r2SCAN predicts that Nb2W3Mo2 (space group R-3m) has a 4d orbital population per Nb atom (occupied states) of 4.2, an occupied Nb 4d band centre relative to E_F of -2.47 eV, a 5d orbital population per W atom (occupied states) of 4.9, an occupied W 5d band centre relative to E_F of -2.60 eV, a 4d orbital population per Mo atom (occupied states) of 5.2 and an occupied Mo 4d band centre relative to E_F of -2.50 eV. r2SCAN+rVV10 predicts that LiCa2CeTe4 (space group P2/m) has an E_f of -1.70 eV/atom. r2SCAN+rVV10 predicts that IrF4 (space group P21/c) has a CBM effective mass of 19.00 m_0. r2SCAN+rVV10 shifted to the HSE06 gap gives C12H12N2O2S2 (space group P21/c) a lowest photon energy with direct absorption coefficient α_dir ≥ 1 μm⁻¹ of 3.85 eV, a calculated absorption onset energy minus bandgap of 0.02 eV, a lowest photon energy with direct absorption coefficient α_dir ≥ 10 μm⁻¹ of 3.90 eV, a direct optical absorption coefficient α at λ = 589 nm of 0.00 per μm and a η_max of an ideal 0.5 μm thick solar cell (direct transitions only) of 0.2 %.